{"formula": "orthorhombic AuAs", "sg": "#74", "xc": "PBEsol", "lowest q = 0 optical phonon frequency ν_opt (minus sign if imaginary) [cm-1]": 47.27}
{"formula": "Mo7Ge", "sg": "Pm-3", "xc": "MACE-MPA-0 (machine-learned potential)", "longitudinal wave velocity of the polycrystalline aggregate [km s⁻¹]": 6.106, "v_t (polycrystal) [km s⁻¹]": 2.769, "Debye temperature from elastic constants [K]": 372.9}
{"formula": "monoclinic In4Se5S", "sg": "#8", "xc": "r2SCAN+D3(BJ)", "shortest Se–X distance (X in the first shell) [Å]": 2.620, "maximum distance from Se to its first-shell neighbors [Å]": 2.815}
{"formula": "tetragonal CaMgYZn", "sg": "#99", "xc": "SOGGA", "calculated band gap [eV]": 0.00}